Computed values

| Crystal | Space group | Case | Functional | Remark | Lattice thermal conductivity at room temperature for a defect concentration of 1 × 10¹⁷ cm⁻³ [W/m-K] | Phononic thermal conductivity at room temperature with 1 × 10¹⁸ defects per cubic centimeter [W/m-K] | κ$_L$ at room temperature with 1 × 10¹⁹ defects/cm³ [W/m-K] | κ$_{ph}$ (T = 300 K, N$_{def}$ = 1 × 10²⁰ cm⁻³) [W/m-K] | Phonon heat conductivity for 1 × 10²¹ defects per cubic centimeter at room temperature [W/m-K] |
|---|---|---|---|---|---|---|---|---|---|
| 3C-carborundum | F-43m, #216 | P$_\text{C}$, q = +1, no scattering by free electrons or holes | PBEsol (partly with r2SCAN force constants) + T-matrix and Boltzmann transport | the same calculation in r2SCAN missed its lab check on dopants that give free carriers; the defect's scattering is probably a little low; may not be converged in the phonon mesh | 482 | 476 | 434 | 300 | 157 |